{"formula": "K2NaTa3O9", "sg": "P-3m1", "case": "-2.4% biaxial strain in the (0001) plane", "xc": "r2SCAN", "energy relative to the unstrained cell [meV/atom]": 17.67, "mean in-plane stress, positive in tension [GPa]": -9.244}
{"formula": "trigonal PbSi3CGe3", "sg": "P3m1", "xc": "GFN1-xTB (tight binding)", "lowest optical phonon at the zone centre (negative if imaginary) [cm⁻¹]": 42.35}
{"formula": "monoclinic ordered MgGe0.5Si0.5O3", "sg": "Cc", "case": "-1.2% axial strain in the [001] direction", "xc": "PBE0@PBE", "theoretical smallest direct gap [eV]": 6.288}
{"formula": "orthorhombic Al4BPAs4", "sg": "Imm2", "xc": "PET-MAD-S 1.6 (machine-learned potential)", "elastic Debye temperature [K]": 450.9}
{"formula": "trigonal CdSiS", "sg": "P3m1", "xc": "rev-vdW-DF2", "energy of formation [eV/atom]": -0.08}
{"formula": "tetragonal ordered TiFeIrAl0.5Ga0.5", "sg": "P-4m2", "xc": "PBEsol", "elastic constant C44 [GPa]": 131.8, "Poisson's ratio (Hill average)": 0.275, "longitudinal speed of sound in a polycrystal [km/s]": 6.033, "transverse speed of sound in a polycrystal [km/s]": 3.360, "elastic Debye temperature [K]": 473.9}
{"formula": "orthorhombic NbCu2CoAl2", "sg": "Pmma", "xc": "r2SCAN+rVV10", "volume [Å³/atom]": 13.0}
{"formula": "ScPt6Ga", "sg": "P4/mmm", "xc": "r2SCAN+SOC", "theoretical band gap [eV]": 0.00}
{"formula": "WMoS2Se2", "sg": "P-6m2", "xc": "rev-vdW-DF2", "volume [Å³/atom]": 19.2}
{"formula": "rhombohedral Ti3MoC3N", "sg": "R3m", "case": "-1.5% (10-10) biaxial strain", "xc": "r2SCAN", "strain normal to the (10-10) plane [%]": 0.869}
{"formula": "trigonal Sc2N3", "sg": "P-3m1", "xc": "OFR2", "density of states within about 0.2 eV of the Fermi level [states/eV per atom]": 0.806}
{"formula": "monoclinic C14H10N2", "sg": "P2_1/c", "case": "external pressure of 1 GPa", "xc": "rVV10", "remark": "doubtful: the cell may not be fully relaxed; without LO-TO splitting", "top optical phonon [cm-1]": 3454}
{"formula": "orthorhombic In2AlPAs2", "sg": "Imm2", "xc": "PBEsol", "lattice constant a [Å]": 4.144, "lattice constant b [Å]": 4.162, "lattice constant c [Å]": 17.63, "density [g/cm³]": 4.776, "mean distance to the nearest neighbour [Å]": 2.513}
{"formula": "orthorhombic SnPtO4", "sg": "Cmmm", "xc": "rev-vdW-DF2", "volume [Å³/atom]": 11.8}
{"formula": "monoclinic ordered SrNi2Mg1.5Zn1.5", "sg": "P2/m", "xc": "r2SCAN", "volume [Å³/atom]": 18.3}
{"formula": "rhombohedral ZrNb2SiC4", "sg": "R3m", "xc": "PET-OMat-S (machine-learned potential)", "remark": "without LO-TO splitting", "top optical phonon [cm-1]": 644}